aminated monoclinic HfO₂(001) bearing 3.8 μ-NH₂ and 3.8 μ-OH per nm², band of the O-H stretch of hydrogen-bonded OH bonded to two Hf (the higher in wavenumber of 2 such; one mode per cell) at the reacting site after the step N-H* + HfCl4 → N-HfCl3* + HCl, 1.1 nm² surface cell / r2SCAN+rVV10 (remark: not checked against measurements; the product may have lower forms) / infrared intensity (per cell, field normal to the surface): 1.0 km/mol
elementary step CH₃CH₂I* → C₂H₅* + I* on Ru(0001) precovered with 1.9 cyclopentadienyl groups per nm², supercell area of 1.59 nm² / r2SCAN+rVV10//rev-vdW-DF2 (remark: the same calculation in rev-vdW-DF2 missed its lab check on clean surfaces' barriers; any barrier to entering the layer is left out; further bonds break past the saddle) / energy of the transition state relative to the gas-phase reactant: -1.33 eV
CTi (space group Fm3̄m, cubic), Sc diffusion by exchange with a vacancy, substituting for Ti, as a complex with a vacant Ti site / RPBE on r2SCAN geometries (remark: not checked against measurements) / solute-vacancy binding energy (positive if they attract): 0.39 eV
NH₂/NH-terminated β-Si₃N₄(0001) with 6.0 NH₂ nm⁻² and 6.0 NH nm⁻², C atom (in a molecule with no bond to the surface; bonded to H, 2 C and Hf; one of 5 alike) of intact adsorbed HfCp(NMe2)3, adsorbed at a surface density of 0.67 × 10¹⁴ per cm² / r2SCAN ΔSCF on r2SCAN+rVV10 geometries (remark: its lab check passed, but had no case like this) / core-level C 1s binding energy (from the vacuum level of the adsorbate-free surface, calibrated to one measured line): 289.15 eV
untwisted (0°) GaSe bilayer with AbbA BccB interlayer registry, out-of-plane pressure of 2 GPa, stacking labeled bottom to top, anions in uppercase / DFT (LDA) (remark: not checked against measurements) / valence band maximum relative to the vacuum above: -5.477 eV / conduction band minimum relative to the vacuum above: -4.050 eV
wet-etch step in which HF in water breaks the Ta-O bond of the Ta₂O₅ cluster model TaO(OH)₂-OTaO(OH)₂, 4 additional explicit waters, etchant concentration 1 mol/L, via initial coordination of the entering group to the metal / r2SCAN-D4/SMD//B3LYP-D4 (remark: this method missed its lab check; the change with temperature is unreliable; the vibrations don't confirm a saddle; the metal has fewer neighbors than in many solids, so may react far more easily than its film; the metal may hold too few waters; ωB97M-V's barriers on metals are below measured ones; forms with a further bridge, which can be much lower, were left out) / log10 of the Eyring rate per bond in s⁻¹ (80 °C, 1 mol/L of etchant): 3.4
amorphous InGaZnO4 with 6.9 OH per nm², band of the Ga-O stretch of OH bonded to Ga (the higher in wavenumber of 2 such; one mode per cell) at the reacting site before the step O-H* + WF6 → O-WF5* + HF, 1.2 nm² cell / rev-vdW-DF2 (remark: one small patch, and a learned potential made the glass) / mean length of the stretching bonds: 1.807 Å
amorphous oxide of In and Ga in the atomic ratio 2:1, O atom (bonded to 2 In and 2 Ga; 3.30 Å from the defect) at interstitial H (charge +1; as a hydroxyl; nearest metals In at 2.3 Å, Ga at 2.4 Å, Ga at 2.7 Å, In at 3.0 Å and In at 3.2 Å) / DFT (r2SCAN) (remark: not checked against measurements; a learned potential made the glass; without the cell's charged background, about 0.2 eV higher per unit of positive charge; with the core hole its sign may differ) / initial-state O 1s binding-energy shift (relative to its element's mean in the defect-free film): 0.69 eV / initial-state O 1s binding-energy shift (relative to the same atom without the defect): 0.41 eV
α-cristobalite SiO2(101) with 4.9 single silanols per nm², reaction O-H* + Si2Cl6 + NMe3 → O-Si(SiCl3)Cl2* + NMe3·HCl (first ligand exchange; SiCl3 = trichlorosilyl), 1.63 nm² cell / r2SCAN+rVV10 (remark: this method missed its lab check on barriers; a higher saddle may lie on the way; other bonds change too; the relay never takes the proton) / activation barrier (from an intermediate): 1.31 eV / transition-state energy (relative to the separated reactants): -0.94 eV / reverse barrier (from the adsorbed products): 1.79 eV / overall barrier (largest rise from any state to a later one, desorption included): 1.41 eV
gas-phase protolysis Rh(C2H4)2(acac) + HI → Rh(C2H4)2I + Hacac, Hacac: acetylacetone (enol), acac: acetylacetonate / PW6B95-D3(BJ)//ωB97X-D3(BJ) (remark: the same calculation in ωB97M-V missed its lab check on transition metals' reaction enthalpies) / reaction enthalpy at 298 K: 25.1 kJ/mol
adsorbate-free Mo (110) facet, Br atom (in Br4Ti; bonded to Ti, and to Mo of the surface; one of 2 alike) of reacted TiBr4 (split into Br2Ti (on Mo) and 2 × Br (on Mo)), adsorbed at a surface density of 0.89 × 10¹⁴ per cm² / r2SCAN on r2SCAN+rVV10 geometries (remark: other products may be lower) / Bader charge of Br (ground state): -0.61 e / Bader charge of Br (with the core hole, counting its charge): -0.05 e / adsorbate's gain of Bader electrons with the core hole (which overstates the charge transfer): 0.65
regular Si-O bonding site near the all-amorphous interface of HfO₂ on SiO₂, 1.3 Å into the amorphous SiO2 from interface 1, total charge 0, reaction: among the atoms of Si-O + HCl, a step that breaks Cl-H and forms O-H and Si-Cl / hybrid DFT (HSE06) (remark: one path at one site in one model; not checked against measurements) / reaction energy (final less initial state): 2.46 eV
bare Ir(111), N atom (bonded to 2 C and W, and to Ir of the surface; one of 2 alike) of intact adsorbed W(NtBu)2(NMe2)2, coverage 0.63 per nm² / RPBE ΔSCF on r2SCAN+rVV10 geometries (remark: not checked against measurements) / core-level N 1s binding-energy shift (relative to N bonded to 2 C and W in gaseous W(NtBu)2(NMe2)2, after adding the adsorbate-free surface's work function): 0.47 eV
gaseous ZnMeF, name: fluoro(methyl)zinc / G0W0@ωB97X-D3(BJ)//ωB97X-D3(BJ) (remark: not checked against measurements) / binding energy of occupied level 8 (counted from the highest, with levels of like energy grouped): 34.3 eV
bixbyite In₂O₃, C-Ti pair (C_O–Ti_In), ground-state structure at each charge state q / hybrid DFT (HSE06) (remark: the supercell may bias an open shell's anisotropy; not checked against measurements) / slope of the formation energy with tensile biaxial strain in the (001) plane (charge +2, Fermi level at the valence band top, minimum over orientations): -63 meV/% / slope of the formation energy with tensile biaxial strain in the (001) plane (charge +2, Fermi level at the valence band top, maximum over orientations): 81 meV/% / slope of the formation energy with tensile strain under uniaxial stress along [110] (charge +2, Fermi level at the valence band top, minimum over orientations): -28 meV/% / slope of the formation energy with tensile strain under uniaxial stress along [110] (charge +2, Fermi level at the valence band top, maximum over orientations): 39 meV/%
Al₂O₃/Al₀.₂₅Ga₀.₇₅N(0001) stack, O atom (bonded to 3 Al at 1.74 to 1.79 Å; 2.9 Å from the defect's centre; 1.2 Å into the amorphous Al2O3 from the interface at the N face (000-1) of Al0.25Ga0.75N) at an N dangling bond (backed by three Al) with S in place of the N (charge 0; 0.7 Å into the Al0.25Ga0.75N from the interface at the N face (000-1) of Al0.25Ga0.75N) in a stack / PBEsol ΔSCF on HSE06 geometries (remark: atoms' shifts narrowly missed their lab check; one small model of the interface; the glass has partly ordered) / core-level O 1s binding-energy shift (relative to the mean line inside the amorphous Al2O3 without the defect): 0.50 eV / initial-state part of the O 1s shift (relative to the mean line inside the amorphous Al2O3 without the defect): 0.37 eV / final-state (screening) part of the O 1s shift (relative to the mean line inside the amorphous Al2O3 without the defect): 0.13 eV
C (space group Fd-3m), Na on C's site, net spin 1 μB at charge -2 and 0 μB at charge -3 / DFT (r2SCAN) (remark: an unsure charge correction; this method missed its lab check) / transition level above valence band (-2/-3): 4.30 eV / transition level below conduction band (-2/-3): 0.06 eV
dissociation of adsorbed Al(CH₃)₂ into adsorbed Al(CH₃) and CH₃ on mixed Al/Rh-terminated RhAl(110) precovered with 9.9 aluminum atoms per nm², supercell area of 1.01 nm² / RPBE//rev-vdW-DF2 (remark: the saddle is mainly another motion than the bond's breaking) / activation barrier from the adsorbed reactant: 0.02 eV / reverse activation barrier from the separately adsorbed products: 1.22 eV / energy of the transition state less that on the clean surface, both relative to the gas: 0.24 eV
InSb (F-43m) with Cd replacing 6.25% of the In atoms (9.0×10²⁰ cm⁻³), periodic doping, neutral charge state, lattice vectors held at pristine r2SCAN+rVV10 values, SOC off / DFT (r2SCAN) (remark: not checked against measurements) / Fermi level below the valence band edge (undoped host with as many holes in jellium): 0.305 eV
Mo3Al (space group Pm-3n), Y migration by the vacancy mechanism, on Mo's site, paired with a vacancy of Mo / DFT (r2SCAN) / Bader charge of Y (at the transition state): 1.19 e / magnetic moment of Y (at the transition state): 0 μB / relaxation volume (at the transition state): 9.7 Å³ / shortest Y-Mo distance (at the transition state): 2.57 Å / shortest Y-Al distance (at the transition state): 2.82 Å
4H-SiC(000-1), with one H on each top C atom, after adsorbing 1.0 O per nm², 0.98 nm² cell / r2SCAN+rVV10 (remark: a rebuilt layer, which a real surface needn't reach; on the hexagonally stacked one of this polytype's two terraces) / number of broken back bonds in the cell: 3
Ti5Si3 (space group P63/mcm), Ar migration by the interstitial mechanism, in the slowest direction, within the (001) plane / r2SCAN+rVV10 + harmonic transition-state theory on rescaled r2SCAN geometries and vibrations (remark: not checked against measurements; one saddle of the network is mostly a move of host atoms, with an assumed prefactor) / log10 of the diffusivity in m²/s (100 °C): -87.7 / log10 of the diffusivity in m²/s (400 °C): -51.0 / log10 of the diffusivity in m²/s (800 °C): -34.0 / activation energy of diffusion (Arrhenius slope at 400 °C): 6.09 eV / log10 of the diffusion prefactor D0 in m²/s (400 °C): -5.4
anatase-phase TiO₂ in which 1 La and 1 P replace Ti atoms in a cell of 16 formula units, lowest-energy configuration found, zero stress, space group P1 / r2SCAN+rVV10 (remark: not checked against measurements) / mean bond length of Ti: 1.936 Å / shortest bond of Ti: 1.724 Å / effective coordination number of Ti: 5.6 / largest displacement of Ti from its ideal site: 0.35 Å / mean bond length of La: 2.309 Å / shortest bond of La: 2.217 Å
ordered Mg₀.₅Zn₀.₅Se (space group P4̄m2, tetragonal), substitutional Gd on the Zn site (Gd_Zn), chemically ordered alloy, elemental reservoirs (Δμ_i = 0 for all species) / rev-vdW-DF2 with HSE06 band edges (remark: the guest's 4f shell is frozen; not checked against measurements) / formation energy with Fermi level in mid gap: -1.69 eV / most stable charge with Fermi level in mid gap: 1 e